First-principles data

With r2SCAN meta-GGA, we obtain for Ca2Pd3Ga4Ge (space group P-4m2) a density of 6.58 g/cm³.